Simulation summary

Q: What does rVV10 give for PbSi₃C₃Sn in P3m1?
A: The density of states within about 0.2 eV of the Fermi level is 0.216 states/eV per atom.

Task: estimate the DFT (PBE) result for TaNbAsP in Imm2 (-3.6% biaxial strain in the (010) plane).
Answer: density of states within about 0.2 eV of the Fermi level 0.137 states/eV per atom, energy relative to the unstrained cell 38.19 meV/atom and mean in-plane stress, positive in tension -10.49 GPa

Task: estimate the DFT (PBE) result for PdNi₃GeSi₃ in Pm (+1% [010] uniaxial strain).
Answer: density of states within about 0.2 eV of the Fermi level 0.332 states/eV per atom, energy relative to the unstrained cell 0.154 meV/atom and uniaxial stress, positive in tension 0.386 GPa

Task: estimate the DFT (PBE) result for ZrNbO₄ in R3̄m (-2.25% uniaxial deformation along [112̄0], cell otherwise fixed).
Answer: density of states within about 0.2 eV of the Fermi level 0.934 states/eV per atom, energy relative to the unstrained cell 5.920 meV/atom and uniaxial stress, positive in tension -7.787 GPa

Q: What does DFT (PBEsol) give for Li₂VInO₄ in P2/m?
A: The density of states within about 0.2 eV of the Fermi level is 0.422 states/eV per atom, the spin polarisation near the Fermi level is 100 % and the largest spin moment on one atom is 1.832 μB.

Q: What does BLYP give for AgGaC in F-43m?
A: The density of states within about 0.2 eV of the Fermi level is 0.239 states/eV per atom and the mean Fermi velocity is 5.529 10⁵ m/s.

Task: estimate the DFT (PBE) result for LaMnSi₂ in Cmcm ((010) biaxial strain, ε = +1%).
Answer: density of states within about 0.2 eV of the Fermi level 0.378 states/eV per atom, spin polarisation near the Fermi level -24.11 % and largest spin moment on one atom 2.131 μB
Measurements on unstrained LaMnSi2 (TbFeSi2 type, Cmcm) find an ordered moment of 2.07 μB (for Mn, neutron diffraction).

Task: estimate the DFT-LDA result for PtNiSi2 in Pmn21 (+1.5% biaxial strain in the (010) plane).
Answer: density of states within about 0.2 eV of the Fermi level 0.302 states/eV per atom

Task: estimate the DFT (PBE) result for Ti4C3N in Pm-3m.
Answer: density of states within about 0.2 eV of the Fermi level 0.226 states/eV per atom

Task: estimate the r2SCAN+rVV10 result for CrMnBi₂ in P3̄m1 (cell parameters taken from CrMnSb₂).
Answer: density of states within about 0.2 eV of the Fermi level 0.425 states/eV per atom, mean Fermi velocity 6.034 10⁵ m/s, spin polarisation near the Fermi level 26.29 % and largest spin moment on one atom 3.688 μB

Q: What does SCAN give for Fe5Pt3 in Im-3m (on the lattice of Fe5Ni3)?
A: The density of states within about 0.2 eV of the Fermi level is 0.933 states/eV per atom, the spin polarisation near the Fermi level is -73.56 % and the largest spin moment on one atom is 2.917 μB.

Task: estimate the DFT-LDA result for ordered ReS₀.₅Se₁.₅ in P3m1.
Answer: density of states within about 0.2 eV of the Fermi level 0.698 states/eV per atom

Q: What does DFT (PBEsol) give for Ti₂CrFe in P4/mmm (cell parameters taken from V₂CrFe)?
A: The density of states within about 0.2 eV of the Fermi level is 0.834 states/eV per atom and the mean Fermi velocity is 4.287 10⁵ m/s.

Task: estimate the revPBE result for Ta₂NbMoC₄ in C2/m ((100) biaxial strain, ε = +1.5%).
Answer: density of states within about 0.2 eV of the Fermi level 0.305 states/eV per atom

Q: What does DFT (PBE) give for TiMoH in Cm (-3% uniaxial deformation along [001], cell otherwise fixed)?
A: The density of states within about 0.2 eV of the Fermi level is 0.691 states/eV per atom and the mean Fermi velocity is 3.726 10⁵ m/s.

Task: estimate the DFT-LDA result for Ge2SbGaTe5 in P3m1.
Answer: density of states within about 0.2 eV of the Fermi level 0.286 states/eV per atom